Task: estimate the HSE06 result for the $\mathrm{Si_{Hf}}$-$\mathrm{Y_{Hf}}$ complex in zircon-type hafnium(IV) silicate (charge -2, spin 1/2, about C1 symmetry, nucleus: Y with 8 O at 2.18 to 2.39 Å, part of the defect, 3.2 Å from the atom with the most spin) (remark: the isotropic part lacks core polarization).
Answer: smallest-magnitude principal value of the ⁸⁹Y hyperfine tensor -0.78 MHz, intermediate-magnitude principal component of A(⁸⁹Y) -0.89 MHz and ⁸⁹Y hyperfine A-tensor eigenvalue of largest magnitude -1.25 MHz